DFT results

According to r2SCAN+rVV10//rev-vdW-DF2, (CH3)3CNH2(ads) → (CH3)3CNH(ads) + H(ads) on Si-terminated TaSi2(10-12) (remark: not checked against measurements) has a reaction energy with each species adsorbed separately of -0.80 eV.

According to r²SCAN, an O atom (bonded to 3 In and 1 Zn; 2.88 Å from the defect) at interstitial H (charge -1; as H on metal; nearest metals In at 1.8 Å, Zn at 2.3 Å, Zn at 2.6 Å, Zn at 2.7 Å and In at 3.2 Å) in amorphous In-Zn oxide (In:Zn = 1:1) (remark: not checked against measurements; a learned potential made the glass; usually not the lowest form at this charge; without the cell's charged background, about 0.2 eV higher per unit of positive charge; with the core hole its sign may differ) has an initial-state ΔBE(O 1s) vs. the O mean in the defect-free film of -0.20 eV and an O 1s BE shift (initial state only, same atom, defective minus pristine) of -0.06 eV.

At the ωB97X-D3(BJ) level, the gas-phase protolysis Al(CH3)2Cl + HI → Al(CH3)ClI + CH4 shows an interatomic distance R(Al-I) of the newly created bond in the first product of 2.44 Å, a MBO of the newly formed Al–I bond in product 1 of 1.22, a q_Al (Hirshfeld, product 1) of 0.50 e, a length of the new hydrogen–carbon bond in the second reaction product of 1.10 Å and a Mayer bond order (MBO) of the newly formed H–C bond in the second product of 1.00.

According to r2SCAN+rVV10, Bi adatom on a free-standing 1T-SnS2 monolayer containing a single top-layer S vacancy (remark: this method missed its lab check) has a binding strength at the deepest site, measured from the isolated atom (positive if bound) of 2.25 eV, a relative energy of the deepest site (zero: Bi atom in its bulk) of 0.30 eV and an energy of the most strongly bound site measured from the adatom state on the pristine sheet of -1.51 eV.

At the ωB97M-V//ωB97X-D3(BJ) level, gaseous FeH2(CO)2 (name: dicarbonyldihydridoiron) (remark: spin-contaminated) shows an energy change of the anion on relaxation from the neutral geometry of -0.38 eV.

According to r²SCAN, a free-standing 1.35 nm thick (100) film of cubic Ir (space group No. 225) (7 ML thick) has a density of states at the Fermi level of 1.01 states/(eV atom).

According to HSE06-D3(BJ)//r2SCAN+rVV10, the etch step (*O)3Si(OH) + HF(g) → (*O)2SiF(OH) + *OH (HF breaking the Si-O back bond) on OH-terminated a-SiO2, 4.1 OH/nm² (initial d(Si–O) = 1.59, 1.61, 1.64, 1.65 Å at one Si site, 1.45 nm² supercell) (remark: r2SCAN+rVV10 missed its lab check on barriers; a higher saddle may lie on the way; one patch of a glass that a learned potential made; one site of one small amorphous model; the surface is metastable, as it has a lower form) has an activation energy Ea, referenced to the adsorbed state of 1.48 eV, a ΔETS (relative to the separated reactants) of 0.78 eV and a reverse barrier of 0.83 eV.

According to transition-state theory on HSE06-D3(BJ)//r2SCAN+rVV10 (no better than guessing on published processes), the initial uptake of B2H6 with no inhibitor on Si(100)-(2×1), with one H on each dimer atom versus amorphous SiO2 with 4.1 OH per nm² (precursor at 10 Pa) (remark: r2SCAN+rVV10 missed its lab check on sticking probabilities; first steps on ideal surfaces, not a film's selectivity; one patch of a glass that a learned potential made; the slab has a lower form; this approach missed its lab check on selectivity; uptake on H-terminated Si may be too low) has a log10 relative uptake rate (H-terminated Si vs. SiO2, 400 °C) of -2.9, a log10 relative uptake rate (H-terminated Si vs. SiO2, 500 °C) of -2.3 and a log10 relative uptake rate (H-terminated Si vs. SiO2, 600 °C) of -1.9.